DFT results

[PBE] ZnPd2Lu (Fm-3m, no. 225): crystal density = 10.75 g/cm³, energy relative to the most stable decomposition products = 17 meV per atom, cohesive energy (E_coh) = 3.92 eV per atom, D(EF) = 0.52 per eV per atom
[r²SCAN] VCu2O4 (I4_1/amd, no. 141): crystal density = 5.13 g/cm³, cohesive energy (E_coh) = 5.00 eV per atom, D(EF) = 0.243 per eV per atom
[r²SCAN] Sr2GaSbO6 (R-3): crystal density = 6.30 g/cm³, energy relative to the most stable decomposition products = -13 meV per atom, cohesive energy (E_coh) = 5.07 eV per atom [experiment: Sr2GaSbO6 (tetragonal, I4/m): density 6.22 g/cm³]
[vdW-DF3-opt2] diphosphorus triselenide (P2Se3) (Cm, no. 8): crystal density = 4.02 g/cm³
[r²SCAN] Mn5O6 (C2, no. 5): crystal density = 4.73 g/cm³, cohesive energy (E_coh) = 4.92 eV per atom
[PBE] Au3Ho3Sb4 (I-43d, no. 220): crystal density = 10.73 g/cm³, energy relative to the most stable decomposition products = -51 meV per atom
[r²SCAN] alpha-cesium monoantimonide: crystal density = 4.38 g/cm³, energy relative to the most stable decomposition products = -39 meV per atom, cohesive energy (E_coh) = 2.23 eV per atom [experiment: density 4.58 g/cm³ (X-ray)]
[r²SCAN] Nb4Ni3Os9 (P4/mmm): crystal density = 16.48 g/cm³, cohesive energy (E_coh) = 7.19 eV per atom, D(EF) = 0.82 per eV per atom
[r²SCAN+rVV10] Li2GeTeO6 (R3, no. 146): crystal density = 5.55 g/cm³, cohesive energy (E_coh) = 4.44 eV per atom
[PBE] K2NiAs2 (Cmcm): crystal density = 3.36 g/cm³, energy relative to the most stable decomposition products = 125 meV per atom, cohesive energy (E_coh) = 2.79 eV per atom, D(EF) = 0.656 per eV per atom
[r²SCAN+rVV10] CuTe2Cl (P2_1, no. 4): crystal density = 5.24 g/cm³, cohesive energy (E_coh) = 2.97 eV per atom
[r²SCAN+U+rVV10] CrSrCl4 (I4/mcm, no. 140): crystal density = 3.07 g/cm³, energy relative to the most stable decomposition products = 24 meV per atom
[PBE] Co2Sb3As3 (R-3): crystal density = 7.13 g/cm³, energy relative to the most stable decomposition products = 32 meV per atom, cohesive energy (E_coh) = 3.59 eV per atom, D(EF) = 0.00 per eV per atom
[r²SCAN+U] manganese(II) oxide (MnO) (P2_1/c, no. 14): crystal density = 4.23 g/cm³ [experiment: MnO (Fm-3m): density 5.3 g/cm³]
[r²SCAN+rVV10] Tl3SbS3 (R3m): crystal density = 7.06 g/cm³, energy relative to the most stable decomposition products = 55 meV per atom, cohesive energy (E_coh) = 3.10 eV per atom
[r²SCAN+rVV10] RbCu2As4 (P42/mmc): crystal density = 5.34 g/cm³, energy relative to the most stable decomposition products = 140 meV per atom, cohesive energy (E_coh) = 3.14 eV per atom, D(EF) = 0.36 per eV per atom
[r²SCAN] HfMnF6 (R-3, no. 148): crystal density = 4.50 g/cm³, energy relative to the most stable decomposition products = 0 meV per atom, cohesive energy (E_coh) = 5.49 eV per atom [experiment: HfMnF6 (Fm-3m): density 4.25 g/cm³ (X-ray density, X-ray powder diffraction)]
[r²SCAN+rVV10] CrMnTe2Cl (Pnma, no. 62): crystal density = 5.38 g/cm³, cohesive energy (E_coh) = 3.48 eV per atom
[r²SCAN] Fe4LaP2 (P4_2/mnm, no. 136): crystal density = 6.73 g/cm³, energy relative to the most stable decomposition products = 109 meV per atom, cohesive energy (E_coh) = 4.76 eV per atom, D(EF) = 0.49 per eV per atom
[r²SCAN] GaIn4CuNi2 (R-3m, no. 166), spin polarization neglected: crystal density = 8.28 g/cm³, cohesive energy (E_coh) = 3.38 eV per atom, D(EF) = 0.27 per eV per atom
[r²SCAN+rVV10] CuTiKAs2 (I-4m2, no. 119): crystal density = 4.46 g/cm³, energy relative to the most stable decomposition products = -73 meV per atom, cohesive energy (E_coh) = 3.96 eV per atom
[r²SCAN+U] V2CrO6 (P4_2nm, no. 102): crystal density = 4.73 g/cm³, energy relative to the most stable decomposition products = 41 meV per atom
[PBE] Fe2Ta3Si3 (Cmcm, no. 63): crystal density = 11.00 g/cm³, energy relative to the most stable decomposition products = 21 meV per atom, cohesive energy (E_coh) = 6.57 eV per atom, D(EF) = 0.65 per eV per atom
[PBE] Rh7Ti9 (Pm-3m, no. 221): crystal density = 7.91 g/cm³, energy relative to the most stable decomposition products = 16 meV per atom, cohesive energy (E_coh) = 6.16 eV per atom, D(EF) = 1.15 per eV per atom